Calculated properties

| crystal | symmetry | theory | remark | E_form [eV per atom] | observed |
|---|---|---|---|---|---|
| InS | P-6m2 | PBE+D3 | doubtful: it includes the strain energy of another functional's geometry | -0.61 | InS (Pnnm): formation enthalpy = -138.1 kJ/mol (298.15 K) |
| TiSnSe4 | P2/m | r²SCAN+rVV10 | doubtful: it includes the strain energy of another functional's geometry | -0.80 | - |
| AlB3N4 | Imm2 | DFT-LDA | doubtful: it includes the strain energy of another functional's geometry | -1.30 | - |
| AsGaAl2N4 | Pm | DFT-LDA | - | -0.81 | - |
| InAlAsSb | R3m | revPBE | - | -0.26 | - |
| Hg2SSe | Pmc21 | LAK | doubtful: it includes the strain energy of another functional's geometry | -0.03 | - |
| Mo2SSe3 | P3m1 | DFT-LDA | doubtful: it includes the strain energy of another functional's geometry | -0.82 | - |
| Ba2HfZrS6 | P-3m1 | PET-MAD-S 1.6 (machine-learned potential) | - | -2.12 | - |
| perovskite MgGeO3 | - | GGA-PBEsol | - | -2.18 | MgGeO3 (phase not stated): formation enthalpy = -1208.3 kJ/mol (298 K) |
| A15 Nb3Si | Pm-3n | rSCAN | doubtful: it includes the strain energy of another functional's geometry | -0.37 | - |
| MgCdZn3Te5 | R3m | GGA-PBEsol | doubtful: it includes the strain energy of another functional's geometry | -0.45 | - |
| Nb6PtPd | P4/mmm | GGA-PBEsol | doubtful: it includes the strain energy of another functional's geometry | -0.20 | - |
| Sn3GeSi2N8 | Pm | SevenNet-0 (machine-learned potential) | - | -0.17 | - |
| NiCu5 | P4/mmm | RPBE | - | 0.02 | - |
| Mo3Ag | Pm-3n | DFT-LDA | - | 0.34 | - |
| Al4AsN3 | Cm | r²SCAN+D4 | - | -1.06 | - |
| ScInN2 | Pmmn | PET-OMat-S (machine-learned potential) | - | -0.82 | - |
| NaCa2Nb3O10 | P4/mmm | r2SCAN meta-GGA | - | -2.94 | - |
| CdZnTe2 | P3m1 | r2SCAN meta-GGA | doubtful: it includes the strain energy of another functional's geometry | -0.54 | - |
| Gd2InSbO7 | Imma | PBE+U | - | -2.91 | - |
| L11 NiCu | R-3m | GGA-PBEsol | - | 0.01 | - |
| InGa3Te4 | P3m1 | PBE+D3(BJ) | - | -0.28 | - |
| CoPd | P63/mmc | r2SCAN meta-GGA | - | 0.09 | - |
| KLaHf2O6 | Amm2 | SevenNet-0 (machine-learned potential) | - | -3.33 | - |